DFT results

Calculations on a (11-20)-oriented SrAgIn2 surface (R-3m) (film 7.0 angstroms in thickness) with DFT-HSE06 (remark: doubtful: it includes the strain energy of another functional's geometry) yield a surface formation energy of 0.65 J m-2.
Calculations on a neutral Au vacancy in AuCu5 (Cmmm) (36-atom cell) with DFT-r2SCAN yield an average outward displacement of the defect's nearest neighbors of -0.074 Å and a maximum host-atom displacement Δr_max of 0.113 Å.
Calculations on Vac_Co (q = 0) (10-fold site) in ThCo9Si2 (I4_1/amd) (24-atom supercell, elemental reference states) with DFT-r2SCAN yield a defect formation energy of 1.32 eV.
Calculations on Vac_S (q = 0) (site 1 of 3) in a sheet of Hf2PtS3Se3 (calculated in a cell of 27 atoms) with DFT-r2SCAN yield an E_vac − E_VBM of 6.03 eV.
Calculations on a neutral N interstitial in InAl5N3P3 (P3m1) (48-atom cell, from the pure elements) with DFT-HSE06 (remark: doubtful: it includes the strain energy of another functional's geometry) yield a defect formation energy of -0.75 eV.
With MACE-MPA-0 (machine-learned potential), we obtain for Mn_Ru (14-fold site) in CaNb2Ru3 (P4/mmm) (1 out of 12) a substitution energy E_sub of 0.25 eV.
Calculations on a slab model of the (11-20) surface of SrLaZn2Si2 (with a thickness of about 8 Å, orientation given in the ordered crystal's own axes) with DFT-PBEsol yield a density of electronic states g(E) within roughly 0.2 eV on either side of the Fermi level of 0.552 states/eV per atom.
Calculations on Ge4Si5C3 (P3m1) with GFN1-xTB (tight binding) yield a density of electronic states g(E) within roughly 0.4 eV on either side of the Fermi level of 0.136 states/eV per atom.
Calculations on HgPtCl6 (C2/m) with HISS yield a theoretical band-gap energy of 3.21 eV.
Calculations on In5Al3P5As3 (P3m1) with TASK yield a theoretical max. energy gap near E_F of 1.845 eV and a theoretical E_LUMO − E_HOMO of 1.845 eV.
Calculations on Vac_F (q = 0) in Ba2CuO2F2 (I4/mmm) (35-atom supercell, elemental reference states) with SevenNet-0 (machine-learned potential) yield a defect formation energy of 4.36 eV.
Calculations on Ag2AuVS4 (I-42m) with MS0 yield a density of electronic states g(E) within roughly 0.4 eV on either side of the Fermi level of 0.219 states/eV per atom.
Calculations on B_i (q = 0) in V8Zn (I4/mmm) (calculated in a cell of 27 atoms) with SOGGA11 yield a density of electronic states g(E) within roughly 0.4 eV on either side of the Fermi level of 1.202 states/eV per atom.
With DFT-HSE06, we obtain for Hf4Mo3 (C2/m) a theoretical band-gap energy of 0.00 eV.
With DFT-r2SCAN, we obtain for a neutral P vacancy in a sheet of ZrP2O6F2 (33-atom cell) (remark: doubtful) a theoretical max. energy gap near E_F of 1.817 eV.
Calculations on Cd substituting for Au in AuCu (Pm-3m) (1 in 16) with DFT-r2SCAN yield a density of electronic states g(E) within roughly 0.4 eV on either side of the Fermi level of 0.271 states/eV per atom.
With DFT-PBEsol, we obtain for a (10-10)-oriented FeCo4Pt surface (P6/mmm) (film 13.8 angstroms in thickness) a density of electronic states g(E) within roughly 0.2 eV on either side of the Fermi level of 0.888 states/eV per atom, a spin polarization around the Fermi energy of -63.88 % and a maximum site-projected spin moment of 2.712 μ_B.
Calculations on a (100) film of FePt2Ni (about 9 Å thick, with Mn for the outermost Fe) with DFT-PBEsol yield a WF of 4.96 eV.
Calculations on Vac_Ni (q = 0) in TiCo2NiSi5 (P3m1) (36-atom supercell, elemental reference states) with AM05 (remark: doubtful: it includes the strain energy of another functional's geometry) yield a defect formation energy of 2.81 eV.
Calculations on ScAlGa2Nb4O16 (P1) with MACE-MPA-0 (machine-learned potential) yield a G_Hill of 61.09 GPa, a Young's modulus (Voigt–Reuss–Hill average) of 164.0 GPa, a highest Γ-point phonon frequency of the simulation cell of 782.5 cm-1, a mixing energy relative to ScGaNb2O8 and AlGaNb2O8 in the P-1 structure of 5.348 meV/atom, a polycrystalline Poisson's ratio ν (Hill average) of 0.343 and a polycrystalline P-wave velocity of 7.016 km s⁻¹.
With DFT-r2SCAN, we obtain for a neutral Ga-on-Cu antisite in CuGaSi2O6 (R3) (40-atom cell) an average outward displacement of the defect's nearest neighbors of 0.063 Å and a maximum host-atom displacement Δr_max of 0.131 Å.
Calculations on GeC (P42/mnm) with DFT-HSE06 yield an average volume per atom of 12.4 Å³/atom.
With SCAN, we obtain for a (11-20)-oriented SrCoO6At surface (P312) (film 5.2 angstroms in thickness) an E_vac − E_VBM of 5.97 eV.
With DFT-PBEsol, we obtain for a (11-20)-oriented BaGaGeH surface (P3m1) (film 4.3 angstroms in thickness) a theoretical band-gap energy of 0.52 eV.